Computed values

crystal, space group, method, result
Ti3Pt4As4, "I-42m, #121", r2SCAN shifted to the HSE06 gap, n(E ⊥ c) at 589 nm 5.35; refractive index along the c axis at 589 nm 5.20
BaPa2O6, "P-3m1, #164", r2SCAN shifted to the HSE06 gap, n(E ⊥ c) at 589 nm 2.13; refractive index along the c axis at 589 nm 2.22
C22H16Cl2N6O4, "P-1, #2", r2SCAN+rVV10 shifted to the HSE06 gap, refractive index n at 27° from [100] (λ = 589 nm) 1.66; refractive index at 589 nm at 12° to the c axis 1.99; 589 nm refractive index along an indicatrix axis inclined at 37° to b 2.16
Rb4Fe2S5, "P-1, #2", r2SCAN+rVV10 shifted to the HSE06 gap, 589 nm refractive index along an indicatrix axis inclined at 41° to b 2.13; refractive index n at 32° from [100] (λ = 589 nm) 2.18; refractive index at 589 nm at 40° to the c axis 2.39
Rb4GeSe4, P42/nmc, r2SCAN+rVV10 shifted to the HSE06 gap, n(E ⊥ c) at 589 nm 2.08; refractive index along the c axis at 589 nm 2.06
Bi2(AsO5)(OH), "Cm, #8", r2SCAN shifted to the HSE06 gap, refractive index at 589 nm at 51° to the c axis 2.09; refractive index n at 13° from [100] (λ = 589 nm) 2.22; n_b(589 nm) 2.25
RbBiMo2O8, "P21/c, #14", r2SCAN shifted to the HSE06 gap, n_b(589 nm) 2.15; refractive index n at 13° from [100] (λ = 589 nm) 2.21; refractive index at 589 nm at 15° to the c axis 2.23
Li2CuCl4, "C2/m, #12", r2SCAN shifted to the HSE06 gap, refractive index at 589 nm at 42° to the c axis 1.72; n_b(589 nm) 1.91; refractive index n at 46° from [100] (λ = 589 nm) 1.94
BaLa2S4, Pnma, r2SCAN+rVV10 shifted to the HSE06 gap, refractive index n along [100] at λ = 589 nm 2.50; n_b(589 nm) 2.51; refractive index along the c axis at 589 nm 2.50
InAl2Cl8, "C2/m, #12", r2SCAN+rVV10 shifted to the HSE06 gap, n_b(589 nm) 1.73; refractive index n along [100] at λ = 589 nm 1.74; refractive index at 589 nm normal to the ab plane 1.82
C16H10BrNO2, P-1, r2SCAN+rVV10 shifted to the HSE06 gap, refractive index n at 18° from [100] (λ = 589 nm) 1.84; refractive index at 589 nm at 8° to the c axis 1.85; 589 nm refractive index along an indicatrix axis inclined at 32° to b 2.02
CeAg3F7, "Cm, #8", r2SCAN shifted to the HSE06 gap, refractive index at 589 nm at 57° to the c axis 1.92; n_b(589 nm) 1.92; refractive index n at 20° from [100] (λ = 589 nm) 2.03
K2PbO3, "Cmc21, #36", r2SCAN shifted to the HSE06 gap, refractive index n along [100] at λ = 589 nm 1.92; n_b(589 nm) 1.95; refractive index along the c axis at 589 nm 2.04
K2PtU3O12, "R-3m, #166", r2SCAN shifted to the HSE06 gap, n(E ⊥ c) at 589 nm 2.12; refractive index along the c axis at 589 nm 2.23
SrMoF6, "R-3, #148", r2SCAN+U shifted to the HSE06 gap, n(E ⊥ c) at 589 nm 1.51; refractive index along the c axis at 589 nm 1.54
Cd2O(OH)2, "P-3m1, #164", r2SCAN+rVV10 shifted to the HSE06 gap, n(E ⊥ c) at 589 nm 2.07; refractive index along the c axis at 589 nm 1.88
Zn2NF, "I-42d, #122", r2SCAN shifted to the HSE06 gap, n(E ⊥ c) at 589 nm 2.19; refractive index along the c axis at 589 nm 2.13
LaPuO2I2, "P4mm, #99", r2SCAN+rVV10 shifted to the HSE06 gap, n(E ⊥ c) at 589 nm 2.14; refractive index along the c axis at 589 nm 2.04
orthorhombic AgTaO3, "Cmcm, #63", r2SCAN shifted to the HSE06 gap, refractive index n along [100] at λ = 589 nm 2.38; n_b(589 nm) 2.39; refractive index along the c axis at 589 nm 2.38
C6H8I4N4Pb, "C2/c, #15", r2SCAN+rVV10 shifted to the HSE06 gap, refractive index at 589 nm at 30° to the c axis 2.14; refractive index n at 39° from [100] (λ = 589 nm) 2.47; n_b(589 nm) 2.47
KAuSe, "Cmcm, #63", r2SCAN+rVV10 shifted to the HSE06 gap, refractive index n along [100] at λ = 589 nm 2.13; n_b(589 nm) 2.51; refractive index along the c axis at 589 nm 2.61
ordered K1.5Li1.5As, "R-3m, #166", r2SCAN+rVV10 shifted to the HSE06 gap, n(E ⊥ c) at 589 nm 3.02; refractive index along the c axis at 589 nm 2.85
Li3SrCrN3, "R-3, #148", r2SCAN shifted to the HSE06 gap, n(E ⊥ c) at 589 nm 2.95; refractive index along the c axis at 589 nm 5.00
Sr3CoON2, "P4/mmm, #123", r2SCAN shifted to the HSE06 gap, n(E ⊥ c) at 589 nm 2.36; refractive index along the c axis at 589 nm 2.54
Ruddlesden–Popper Li2SrNb2O7, "Cmcm, #63", r2SCAN shifted to the HSE06 gap, refractive index n along [100] at λ = 589 nm 2.19; n_b(589 nm) 2.18; refractive index along the c axis at 589 nm 2.17
CoSb2O6, "P321, #150", r2SCAN+U shifted to the HSE06 gap, n(E ⊥ c) at 589 nm 2.25; refractive index along the c axis at 589 nm 2.23
LiB2N2H11, "P21/c, #14", r2SCAN+rVV10 shifted to the HSE06 gap, refractive index along the c axis at 589 nm 1.57; n_b(589 nm) 1.59; refractive index at 589 nm normal to the bc plane 1.61
Na2RuF6, "P42/mnm, #136", r2SCAN shifted to the HSE06 gap, n(E ⊥ c) at 589 nm 1.53; refractive index along the c axis at 589 nm 1.55
W3MoTe6Se2, "P3m1, #156", r2SCAN+rVV10 shifted to the HSE06 gap, n(E ⊥ c) at 589 nm 4.84; refractive index along the c axis at 589 nm 3.80
InPSe2S2, P1, r2SCAN+rVV10 shifted to the HSE06 gap, refractive index at 589 nm at 40° to the c axis 2.58; refractive index n at 38° from [100] (λ = 589 nm) 2.67; 589 nm refractive index along an indicatrix axis inclined at 53° to b 2.72
Fe2OBr3, "C2/m, #12", r2SCAN+U+rVV10 shifted to the HSE06 gap, refractive index at 589 nm at 34° to the c axis 2.25; refractive index n at 10° from [100] (λ = 589 nm) 2.55; 589 nm refractive index along an indicatrix axis inclined at 21° to b 2.64
K2BaPa2O7, "I4/mmm, #139", r2SCAN shifted to the HSE06 gap+SOC, n(E ⊥ c) at 589 nm 1.86; refractive index along the c axis at 589 nm 1.91